Q: What does GGA-PBEsol give for a neutral phosphorus-on-indium antisite defect (PIn) (site 3 of 3) in In<sub>3</sub>Ga<sub>4</sub>P<sub>5</sub>As<sub>2</sub> (space group Cm) (42-atom cell, from the pure elements) (remark: doubtful: it relaxed to a cell whose proportions differ from the given one's by over 8%)?
A: The defect formation energy is 1.52 eV.